| compound | space group | case | method | remark | result |
|---|---|---|---|---|---|
| rhombohedral PbRe2O6 | R-3m | -2.4% uniaxial strain along [0001] | GGA-PBE | - | density of states within about 0.4 eV of the Fermi energy 0.414 states/eV per atom; tension-positive uniaxial stress -10.05 GPa |
| cubic Hf4Ni7Ge6 | Im-3m | +0.8% uniaxial strain along [001] | LDA | - | density of states within about 0.4 eV of the Fermi energy 0.737 states/eV per atom |
| tetragonal Hf3Nb2O10 | I4/mmm | +1.2% biaxial strain in the (001) plane | r²SCAN+rVV10 | doubtful: the average over energy may be far from the value at the Fermi level itself, and can even change the other way | density of states within about 0.4 eV of the Fermi energy 0.535 states/eV per atom |
| hexagonal IrAl5Cu | P-6m2 | - | GGA-PBE | - | density of states within about 0.4 eV of the Fermi energy 0.404 states/eV per atom |
| monoclinic ordered Sn0.5Ge0.5Si2P4 | Pm | on the lattice of SnGeSi4As8 | GGA-PBE | - | density of states within about 0.4 eV of the Fermi energy 0.269 states/eV per atom |
| trigonal SnSi2CGe2 | P3m1 | -3% uniaxial strain along [0001] | GGA-PBEsol | doubtful | density of states within about 0.4 eV of the Fermi energy 0.129 states/eV per atom |
| orthorhombic ordered MnIrSn0.5Si0.5 | Pmn2_1 | -2% biaxial strain in the (001) plane | GGA-PBE | - | density of states within about 0.4 eV of the Fermi energy 0.545 states/eV per atom; spin polarization ratio near the Fermi energy -22.67 %; max. atomic spin moment ms 3.496 Bohr magnetons; elastic strain energy 4.536 meV atom⁻¹; mean in-plane stress σ∥ (positive = tensile) -1.940 GPa |
| Ta5P6 | P63/mcm | - | GGA-PBE | - | density of states within about 0.4 eV of the Fermi energy 0.393 states/eV per atom |
| orthorhombic TaWN2 | Pmm2 | -1.5% biaxial strain in the (001) plane | GGA-PBE | - | density of states within about 0.4 eV of the Fermi energy 0.395 states/eV per atom; elastic strain energy 12.07 meV atom⁻¹; mean in-plane stress σ∥ (positive = tensile) -12.26 GPa |
| HfNbN2 | C2/m | - | AM05 | - | density of states within about 0.4 eV of the Fermi energy 0.333 states/eV per atom |
| TiTa2C3 | Cmcm | - | GGA-PBEsol | doubtful | density of states within about 0.4 eV of the Fermi energy 0.305 states/eV per atom |
| cubic Cr3CuZn4 | Im-3m | - | GGA-PBE | - | density of states within about 0.4 eV of the Fermi energy 0.593 states/eV per atom; max. atomic spin moment ms 3.166 Bohr magnetons |